Calculated properties

r2SCAN+rVV10 shifted to the HSE06 gap gives Na2ErSbTe4 in P2/m, monoclinic a refractive index at 589 nm (nearly perpendicular to the ab plane) of 3.63, a refractive index at 589 nm (at 4° from a) of 4.89 and a refractive index at 589 nm (along b) of 5.07.
r2SCAN predicts that EuIrSi3 in I4mm has a mean Bader charge (Eu) of 1.39 e, a mean Bader charge (Ir) of -2.35 e and a mean Bader charge (Si) of 0.32 e.